First-principles data

Formula & Symmetry & Case & Method & Seebeck coefficient with 10²⁰ holes per cm³ at 300 K from the bands alone [μV/K] \\
\hline
ordered HgTe$_{0.5}$S$_{0.5}$ & I-42d & temperature: 300, doping: 20 & a constant relaxation time in r2SCAN with spin-orbit coupling & 115 \\